Simulation summary

rev-vdW-DF2 gives W3VS2Se4Te2 (P3m1, No. 156) a total magnetic moment per atom of 0.07 μB per atom.

DFT-HSE06 gives Ru6Cu2IrCo6 (Cm, No. 8) (+1.6% uniaxial strain along [001]) (remark: not the ground state) a total magnetic moment per atom of 1.43 μB per atom.

DFT-HSE06 gives V2GaS4 (I41/amd) (-2% uniaxial strain along [110]) a total magnetic moment per atom of 0.00 μB per atom.

TM predicts that FeNiAs (P-62m, No. 189) has a total magnetic moment per atom of 0.63 μB per atom.

DFT-r2SCAN predicts that U2Ni2In (P4/mbm, No. 127) (+0.8% biaxial strain in the (001) plane) has a total magnetic moment per atom of 0.70 μB per atom.

DFT-PBEsol gives SnCu3O4 (Fmm2) a total magnetic moment per atom of 0.09 μB per atom.

DFT-PBEsol gives HfTi2Cr2N5 (R3m, No. 160) a total magnetic moment per atom of 0.41 μB per atom.

HSE12s predicts that Co2CuAl4 (C2/m, No. 12) has a total magnetic moment per atom of 0.45 μB per atom.

DFT-PBEsol predicts that CuAlF6 (P-3, No. 147) (-2.4% biaxial strain in the (0001) plane) (remark: doubtful) has a total magnetic moment per atom of 0.08 μB per atom.

DFT-PBEsol gives NiAs-type CrTe a total magnetic moment per atom of 1.70 μB per atom. As measured, CrTe (P63/mmc) has a saturation moment per atom of 1.2 μB.

HSE03 gives HfZr2CrC4 (P1, No. 1) (Cm order) a total magnetic moment per atom of 0.26 μB per atom.

DFT-HSE06 predicts that ZrMnZn3Hg (R3m, No. 160) has a total magnetic moment per atom of 0.28 μB per atom.

PBEsol+SOC predicts that Sc2CoIn (P4/mmm, No. 123) (remark: doubtful) has a total magnetic moment per atom of 0.16 μB per atom.

rMS-RPBEl gives CsRb2MnO4 (I-42m) (at 1.5 GPa) a total magnetic moment per atom of 0.25 μB per atom.

WC gives Rh2Ni3 (I4/mmm, No. 139) a total magnetic moment per atom of 0.39 μB per atom.

DFT-r2SCAN predicts that TiVCr2N4 (Pmmm, No. 47) has a total magnetic moment per atom of 0.88 μB per atom.